Computed values

* monoclinic zirconium oxide, Ta-for-Zr substitution paired with a N-for-O substitution, charge +1, spin 1/2, on the O site with 3 Zr at a mean 2.09 Å, about C1 symmetry, nucleus: Ta with 6 O at 1.93 to 2.20 Å and 1 N at 2.03 Å, part of the defect, 2.03 Å from the atom with the most spin: HSE (remark: transition-metal guests' couplings missed their lab check; this charge is never the stable one; the PAW potential made test molecules' isotropic parts too large; the isotropic part lacks core polarization; in a test radical the isotropic part was over 25% off the all-electron value) isotropic ¹⁸¹Ta hyperfine coupling a -72.3 MHz
* ordered Hf$_{0.5}$Zr$_{0.5}$O$_{2}$ (space group No. 7), Ta-for-Hf substitution paired with a Si-for-Hf substitution, polar orthorhombic phase, Hf and Zr in alternate (001) planes, charge 0, spin 1/2, about C1 symmetry, nucleus: Ta with 7 O at 1.95 to 2.39 Å, part of the defect and with the most spin: PBEsol on HSE06 geometries (remark: transition-metal guests' couplings missed their lab check; this charge is never the stable one; much of the isotropic part may be the PAW potential's error; the PAW potential made test molecules' isotropic parts too large; the orbital term is left out, and may be large; the isotropic part lacks core polarization) isotropic ¹⁸¹Ta hyperfine coupling a -242 MHz